At the r2SCAN meta-GGA level, CaLuAu₂ [#225] shows an E_f of -0.83 eV per atom.
According to DFT-LDA, Mg2Pt2GeSi [P21/m] has an E_f of -0.71 eV per atom.